- Sc2Ir5SnSi2 (space group P4/mbm): r2SCAN (remark: metallic, and in good metals electrons carry most of the heat) bulk over shear modulus 1.95, longitudinal sound speed 5.31 km/s, transverse sound speed 2.93 km/s, mean sound speed 3.26 km/s, Debye temperature 388 K, minimum lattice thermal conductivity 0.99 W/(m K)
- CaHfPt (space group P4/nmm): r2SCAN (remark: metallic, and in good metals electrons carry most of the heat) bulk over shear modulus 2.63, longitudinal sound speed 3.50 km/s, transverse sound speed 1.76 km/s, mean sound speed 1.97 km/s, Debye temperature 200 K, minimum lattice thermal conductivity 0.45 W/(m K)
- monoclinic AlCs6Sb3 (space group P21/m): r2SCAN+rVV10 bulk over shear modulus 1.66, longitudinal sound speed 2.46 km/s, transverse sound speed 1.42 km/s, mean sound speed 1.58 km/s, Debye temperature 134 K, minimum lattice thermal conductivity 0.24 W/(m K)
- Ba2ScGeO6 (space group Fm-3m): r2SCAN (remark: metallic, and in good metals electrons carry most of the heat) bulk over shear modulus 1.90, longitudinal sound speed 6.53 km/s, transverse sound speed 3.63 km/s, mean sound speed 4.04 km/s, Debye temperature 510 K, minimum lattice thermal conductivity 1.4 W/(m K)